Calculated properties

Q: What does HSE06 give for SrAl2S4 in Fddd?
A: The calculated band-gap energy is 4.81 eV.

Task: estimate the r2SCAN+rVV10 shifted to the HSE06 gap result for C3H10N10O2 in P-1.
Answer: static refractive index n(0) 1.74, ε_∞ 3.03, 589 nm refractive index 1.78, long-wavelength birefringence 0.437, 589 nm birefringence 0.495 and Abbe coefficient 24

Task: estimate the r2SCAN+rVV10 result for Ba8AuSb5 in I-4.
Answer: band gap pressure coefficient -33.9 meV/GPa, calculated volume deformation potential of the band gap a_V 0.98 eV, calculated change in the smallest direct energy gap per unit volumetric strain 1.14 eV and modulus of hydrostatic compression 28.9 GPa

Task: estimate the r²SCAN result for LiAmTiO4 (lithium americium titanium oxide) in P4/nmm, no. 129.
Answer: E_f -3.09 eV per atom